Computed values

At the HSE06 ΔSCF on r²SCAN geometries level, an O atom (of a hydroxyl; neighbours Zn at 2.11 Å (which has 4 O), In at 2.24 Å (5 O), Zn at 2.25 Å (4 O); H at 0.975 Å; 0.98 Å from the defect) at interstitial H (charge +1; as a hydroxyl; nearest metals Zn at 2.4 Å, Zn at 2.4 Å, Ga at 2.7 Å, In at 2.9 Å and Zn at 3.4 Å) in amorphous InGaZnO4 of low density (4.75 g/cm³) (remark: a learned potential made the glass; without the cell's charged background, about 0.2 eV higher per unit of positive charge) shows a ΔBE(O 1s) relative to the O mean in the defect-free film of 1.41 eV.